1T-HfS$_{2}$ [P$\bar{3}$m1, no. 164] / optB88-vdW / lowest Γ-point phonon frequency excluding acoustic modes (imaginary reported as negative): 146.8 cm-1
WPtNi$_{2}$Al$_{4}$ [R3m, no. 160] / SevenNet-0 (machine-learned potential) / lowest Γ-point phonon frequency excluding acoustic modes (imaginary reported as negative): 53.76 cm-1
CrIr2Co [Pmmn] / PET-OMat-S (machine-learned potential) / lowest Γ-point phonon frequency excluding acoustic modes (imaginary reported as negative): 113.3 cm-1
Pt7Ge3Si [P-6m2] / SevenNet-l3i5 (machine-learned potential) / lowest Γ-point phonon frequency excluding acoustic modes (imaginary reported as negative): -41.85 cm-1
EuAgGa$_{3}$ [I4mm, no. 107] / PET-OMat-S (machine-learned potential) (remark: not the ground state) / lowest Γ-point phonon frequency excluding acoustic modes (imaginary reported as negative): 54.12 cm-1
Cd$_{6}$S$_{2}$Se$_{3}$Te [Pm, no. 6] / Stillinger-Weber (force field) / lowest Γ-point phonon frequency excluding acoustic modes (imaginary reported as negative): 59.30 cm-1
CaEu$_{2}$Al$_{6}$Ge$_{6}$ [P$\bar{3}$1m, no. 162] / PET-OMat-S (machine-learned potential) / lowest Γ-point phonon frequency excluding acoustic modes (imaginary reported as negative): 62.80 cm-1
Zr4C2PO [R-3m] / SevenNet-l3i5 (machine-learned potential) / lowest Γ-point phonon frequency excluding acoustic modes (imaginary reported as negative): 62.98 cm-1
HfVSi$_{4}$C$_{6}$ [Cm, no. 8] / MACE-MPA-0 (machine-learned potential) / lowest Γ-point phonon frequency excluding acoustic modes (imaginary reported as negative): 112.8 cm-1
ErOH [F-43m] / PBEsol / lowest Γ-point phonon frequency excluding acoustic modes (imaginary reported as negative): 354.5 cm-1
C$_{12}$H$_{12}$O$_{4}$ [C2/m, no. 12], at 3 gigapascals / HSE06+D3(BJ) / lowest Γ-point phonon frequency excluding acoustic modes (imaginary reported as negative): 38.96 cm-1
MgYRh$_{2}$Ga$_{2}$ [P$\bar{3}$m1, no. 164] / HSE06 / lowest Γ-point phonon frequency excluding acoustic modes (imaginary reported as negative): 106.2 cm-1